{"formula": "SrSn2", "sg": "I4_1/amd", "xc": "DFT (r2SCAN)", "ρ_calc [g/cc]": 5.428, "average nearest-neighbor distance [Å]": 3.108, "unit cell dimension a [Å]": 4.619, "c-axis lattice parameter [Å]": 18.64, "avg. NN distance at the Sn site (3 neighbors) [Å]": 2.899}
{"formula": "CaGaAlTe4", "sg": "P4/nbm", "xc": "DFT (r2SCAN)", "ρ_calc [g/cc]": 4.822, "average nearest-neighbor distance [Å]": 2.745, "unit cell dimension a [Å]": 8.137, "c-axis lattice parameter [Å]": 6.732, "avg. NN distance at the Ca site (8 neighbors) [Å]": 3.430}
{"formula": "InScO2", "sg": "C2/m", "xc": "DFT (r2SCAN)", "ρ_calc [g/cc]": 5.220, "average nearest-neighbor distance [Å]": 2.091, "mean In–neighbor distance (6 nearest neighbors) [Å]": 2.210}
{"formula": "ZrCoZn", "sg": "Imma", "xc": "DFT (PBEsol)", "ρ_calc [g/cc]": 8.248, "average nearest-neighbor distance [Å]": 2.565, "unit cell dimension a [Å]": 5.021, "b lattice parameter [Å]": 5.087, "c-axis lattice parameter [Å]": 6.796, "avg. NN distance at the Zr site (16 neighbors) [Å]": 2.949}
{"formula": "Nb2MoCN2", "sg": "Amm2", "xc": "DFT (r2SCAN)", "ρ_calc [g/cc]": 8.274, "average nearest-neighbor distance [Å]": 2.206, "mean Mo–neighbor distance (6 nearest neighbors) [Å]": 2.198}
{"formula": "ordered KMg0.5Zn0.5F3", "sg": "Fm-3m", "xc": "DFT (PBEsol)", "ρ_calc [g/cc]": 3.611, "average nearest-neighbor distance [Å]": 2.162, "unit cell dimension a [Å]": 8.034, "mean Zn–neighbor distance (6 nearest neighbors) [Å]": 2.030, "mean Mg–neighbor distance (6 nearest neighbors) [Å]": 1.986}
{"formula": "ordered LaGaTe0.5Se1.5", "sg": "Pm", "xc": "hybrid DFT (HSE06)", "ρ_calc [g/cc]": 6.291, "average nearest-neighbor distance [Å]": 2.725, "unit cell dimension a [Å]": 5.981, "b lattice parameter [Å]": 4.271, "c-axis lattice parameter [Å]": 8.077, "angle β between the conventional lattice vectors a and c [deg]": 90.37}
{"formula": "Mo4WRu", "sg": "P4/mmm", "xc": "DFT (r2SCAN)", "ρ_calc [g/cc]": 12.02, "average nearest-neighbor distance [Å]": 2.699, "unit cell dimension a [Å]": 3.138, "c-axis lattice parameter [Å]": 9.388, "avg. NN distance at the Mo site (14 neighbors) [Å]": 2.892}